Simulation summary

Co6GeB2 in Immm was studied in r²SCAN, where its B 2p orbital occupancy per atom equals 2.8 and its DOS-weighted average of E − E$_{F}$ over occupied B 2p states equals -5.36 eV.